Calculated properties

r2SCAN+rVV10 predicts that Sn2Te3 [Pnma] has a G of 9 GPa and a Young's modulus of 24 GPa.
r²SCAN gives MgAl2Ge2 [P-3m1] a G of 40 GPa and a Young's modulus of 100 GPa.
r²SCAN predicts that orthorhombic ScPtSi2 [Pnma, #62] has a G of 68 GPa and a Young's modulus of 176 GPa.
r2SCAN+rVV10 gives hexagonal Sr7Au3 [P63mc, #186] a G of 8 GPa and a Young's modulus of 22 GPa.
r²SCAN gives cubic HfZrRu2 [Fm-3m, #225] a G of 99 GPa and a Young's modulus of 256 GPa.
r2SCAN+U gives monoclinic NiMnIn2O6 [P21/c, #14] a G of 87 GPa and a Young's modulus of 227 GPa.
r²SCAN predicts that orthorhombic Ni4SiP [Pnma, #62] has a G of 65 GPa and a Young's modulus of 176 GPa.
r²SCAN gives hexagonal Hf2AuN [P63/mmc, #194] a G of 88 GPa and a Young's modulus of 230 GPa.
r²SCAN predicts that cubic LiEu4B3N6 [Im-3m, #229] has a G of 42 GPa and a Young's modulus of 108 GPa.
r²SCAN gives trigonal Hf4In2CN [P-3m1, #164] a G of 91 GPa and a Young's modulus of 226 GPa.
r²SCAN predicts that InAsO3 [Pnma] has a G of 61 GPa and a Young's modulus of 157 GPa.
r2SCAN+U predicts that orthorhombic Ba3Fe2TiO8 [Ama2, #40] has a G of 62 GPa and a Young's modulus of 156 GPa.
r²SCAN predicts that gamma-tellurium dioxide has a G of 29 GPa and a Young's modulus of 65 GPa. Experimentally, TeO2 (amorphous) has a Young's modulus of 50.7 GPa (298 K, ultrasonic). Experimentally, TeO2 (paratellurite, P41212) has a shear modulus of 19 GPa (298 K, isotropic average).
r²SCAN predicts that tetragonal Y2MgIr2 [P4/mbm, #127] has a G of 30 GPa and a Young's modulus of 82 GPa.
r2SCAN+rVV10 predicts that BaSiP2 [C2/c] has a G of 17 GPa and a Young's modulus of 44 GPa.
r²SCAN gives tetragonal CuAu5Si [P4/mmm, #123] a G of 32 GPa and a Young's modulus of 90 GPa.